Compound; Symmetry; Case; Theory; Remark; Result
Sr₂GaSiP; P2₁/m; T/K = 600; r2SCAN+rVV10; -; "median speed (heat carriers along the worst direction) 1.5 km/s; median lifetime (heat carriers along the worst direction) 6.6 ps"
protoenstatite (MgSiO₃); -; T/K = 300; r2SCAN; -; "lattice thermal conductivity within one 100 nm grain (a) 2.8 W/(m K); lattice thermal conductivity within one 100 nm grain (b) 3.0 W/(m K); lattice thermal conductivity within one 100 nm grain (c) 7.1 W/(m K)"
Mg(HSO₄)₂; P2₁/c; -; r2SCAN; -; static dielectric constant 4.6
indium aluminum tin fluoride InAlSnF₆; Cm; -; r2SCAN and r2SCAN+rVV10; signs depend on the cell's orientation; "Pockels coefficient (r62) -6.04 pm/V; Pockels coefficient (r13) 5.01 pm/V; Pockels coefficient (r11) -4.54 pm/V; Pockels coefficient (r42) -3.83 pm/V; Pockels coefficient (r23) -2.12 pm/V; Pockels coefficient (r33) 2.04 pm/V"
Ba₂ZnSbAs; P2₁/m; -; r2SCAN+rVV10; -; "mean on site force constant (Ba) 60 N/m; mean on site force constant (Zn) 84 N/m; mean on site force constant (Sb) 68 N/m; mean on site force constant (As) 104 N/m"
lanthanum magnesium aluminum sulfide La₃MgAlS₇; P6₃; holes; HSE06 with spin–orbit coupling; -; "Seebeck coefficient at 600 K (doping 1e+18 per cm³) 641 μV/K; Seebeck coefficient at 600 K (doping 1e+19 per cm³) 444 μV/K; Seebeck coefficient at 600 K (doping 1e+20 per cm³) 254 μV/K; Seebeck coefficient at 600 K (doping 1e+21 per cm³) 98 μV/K"
FeAsS; P2₁/c; -; r2SCAN with spin–orbit coupling; The undoped crystal's own electrons and holes change the coefficient by 10 μV/K or more up to 10¹⁸ per cm³ at 600 K and up to 10²⁰ at 900 K, and the second set's often at heavier doping and lower temperature too. Those values, of which some even have their sign reversed, hang on the gap, and on giving electrons and holes the same relaxation time. r2SCAN usually makes a gap too narrow; "undoped Seebeck coefficient (600 K) -71 μV/K; undoped Seebeck coefficient (900 K) -126 μV/K"
RbSn2Br5; I4/mcm; -; r2SCAN+rVV10; -; "nearest neighbours (Sn–Br) 2.76 Å; nearest neighbours (Rb–Br) 3.55 Å"